{"compound": "Hf2NbWO8", "space_group": "P1", "method": "PET-MAD-S 1.6 (machine-learned potential)", "isotropic aggregate VS [km/s]": 2.981, "elastic Debye temperature θD [K]": 446.7}
{"compound": "Sc2TiSiO7", "space_group": "Cm", "method": "DFT-PBEsol", "isotropic aggregate VS [km/s]": 4.098, "elastic Debye temperature θD [K]": 593.4}
{"compound": "Li8SbAsV2O12", "space_group": "C2", "method": "PET-OMat-S (machine-learned potential)", "remark": "not the ground state", "isotropic aggregate VS [km/s]": 3.476, "elastic Debye temperature θD [K]": 546.6}
{"compound": "Zn4Te2SSe", "space_group": "Amm2", "method": "Stillinger-Weber (force field)", "isotropic aggregate VS [km/s]": 2.507, "elastic Debye temperature θD [K]": 286.3}
{"compound": "Mg3Zn3Te5Se", "space_group": "P31m", "method": "PET-OMat-S+D3(BJ) (machine-learned potential)", "isotropic aggregate VS [km/s]": 1.809, "elastic Debye temperature θD [K]": 195.8}
{"compound": "Sc4AlGaN6", "space_group": "Cm", "method": "PET-OMAD-S (machine-learned potential)", "isotropic aggregate VS [km/s]": 5.280, "elastic Debye temperature θD [K]": 798.4}
{"compound": "TaNbSe8", "space_group": "P422", "method": "PET-MAD-S 1.6 (machine-learned potential)", "isotropic aggregate VS [km/s]": 2.337, "elastic Debye temperature θD [K]": 269.5}
{"compound": "KNaAlGaTe4", "space_group": "I222", "method": "PET-OMAD-S+D3(BJ) (machine-learned potential)", "isotropic aggregate VS [km/s]": 1.859, "elastic Debye temperature θD [K]": 204.3}
{"compound": "Na5Li", "space_group": "P-3m1", "method": "PET-MAD-S 1.6 (machine-learned potential)", "isotropic aggregate VS [km/s]": 1.841, "elastic Debye temperature θD [K]": 187.6}
{"compound": "Be4Zn6SeS3Te6", "space_group": "Pm", "method": "PET-MAD-S 1.6 (machine-learned potential)", "isotropic aggregate VS [km/s]": 2.459, "elastic Debye temperature θD [K]": 287.2}
{"compound": "Ti4Co4SbAs3", "space_group": "P-43m", "method": "DFT-PBE", "isotropic aggregate VS [km/s]": 3.471, "elastic Debye temperature θD [K]": 463.4}
{"compound": "Mg2TiSiO6", "space_group": "R3", "method": "DFT-PBEsol", "isotropic aggregate VS [km/s]": 5.490, "elastic Debye temperature θD [K]": 864.0}
{"compound": "GaFe3O6", "space_group": "R3", "method": "PET-OMat-S (machine-learned potential)", "isotropic aggregate VS [km/s]": 3.968, "elastic Debye temperature θD [K]": 603.6}
{"compound": "Co3Cu", "space_group": "Pm-3m", "method": "EAM (force field)", "isotropic aggregate VS [km/s]": 2.646, "elastic Debye temperature θD [K]": 394.0}
{"compound": "InGa3PBiSb2", "space_group": "Cm", "method": "PET-OMAD-S (machine-learned potential)", "isotropic aggregate VS [km/s]": 1.964, "elastic Debye temperature θD [K]": 214.3}
{"compound": "In4Ga2P3As3", "space_group": "Cm", "method": "MACE-MPA-0 (machine-learned potential)", "isotropic aggregate VS [km/s]": 2.378, "elastic Debye temperature θD [K]": 267.0}
{"compound": "ZnCd3Ge2Si2O12", "space_group": "P1", "method": "MACE-MPA-0 (machine-learned potential)", "isotropic aggregate VS [km/s]": 3.936, "elastic Debye temperature θD [K]": 607.7}
{"compound": "Ge4Sn", "space_group": "Imm2", "method": "PET-MAD-S 1.6 (machine-learned potential)", "isotropic aggregate VS [km/s]": 2.443, "elastic Debye temperature θD [K]": 275.0}